Computed values

Q: What does r2SCAN+SOC give for Pt_Au (5-fold site) in tetragonal Au3PdLa2Ge4 in P4mm, tetragonal (site fraction 1/12) (remark: doubtful: it includes the strain energy of another functional's geometry)?
A: The ΔE_sub is -1.1 eV.

Task: estimate the HLE17 result for Nb2WVS8 in Pmm2 (remark: doubtful: a missing or small moment may come from starting with too little spin, or none).
Answer: density of states within about 0.4 eV of the Fermi energy 0.630 states/eV per atom

Q: What does vdW-DF-cx give for Cl_I in a sheet of Au2BrI (site fraction 1/9) (remark: doubtful)?
A: The electron affinity (EA) is 3.1 eV.

Q: What does HISS give for the (11-20) rhombohedral Ti2CSb surface in R-3m, rhombohedral (6.4 Å slab)?
A: The density of states within about 0.2 eV of the Fermi energy is 0.342 states/eV per atom.

Q: What does PBEsol give for the (11-20) rhombohedral Sc2TeS surface in R3m, rhombohedral (5.6 Å slab)?
A: The density of states within about 0.2 eV of the Fermi energy is 0.701 states/eV per atom.

Q: What does PET-OMat-S (machine-learned potential) give for Te substituting for S (site 2 of 3) in BeZn5S3Se3 in Cm (1 in 9)?
A: The ΔE_sub is 0.9 eV.

Task: estimate the r2SCAN result for WV2IrO8 in Imm2 (remark: doubtful).
Answer: bulk modulus B_0 248 GPa

Task: estimate the PBEsol+DMFT result for neutral K_i in orthorhombic MnK2Se2 in Ibam, orthorhombic (30-atom host supercell) (remark: not the ground state).
Answer: maximum PM-phase persistent d-shell moment 4.763 Bohr magnetons and largest instantaneous d-shell moment m_inst 4.788 Bohr magnetons

Task: estimate the MACE-MPA-0 (machine-learned potential) result for hexagonal LaC8 in P6/mmm, hexagonal.
Answer: Voigt–Reuss–Hill shear modulus 90.72 GPa, Hill-averaged Young's modulus 238.2 GPa, elastic constant C11 604.3 GPa, elastic constant C12 115.0 GPa, elastic constant C13 44.74 GPa and elastic constant C33 364.0 GPa

Task: estimate the DD-RSH-CAM result for K_Sr in tetragonal PdSrF4 in I4/mcm, tetragonal (site fraction 1/4).
Answer: calculated widest gap in the density of states around E_F 3.978 eV, calculated energy gap between occupied and unoccupied states 0.000 eV, total magnetic moment per cell 1 Bohr magnetons and maximum local spin moment 0.392 Bohr magnetons

Q: What does r2SCAN give for orthorhombic Cu2ScSi in Cmcm, orthorhombic?
A: The density of states within about 0.4 eV of the Fermi energy is 0.416 states/eV per atom.

Q: What does HSEsol give for the (10-11) rhombohedral Ni7Mo6 surface in R-3m, rhombohedral (8.0 Å slab)?
A: The density of states within about 0.2 eV of the Fermi energy is 0.733 states/eV per atom.